Compound, Space group, System, Functional, Hole eff. mass (directional harmonic avg.) [m₀], E_strain [meV atom⁻¹], Average in-plane stress (tensile positive) [GPa]
La2O3, Pnma, -0.5% biaxial strain in the (100) plane, r2SCAN, 2.374, 0.606, -1.016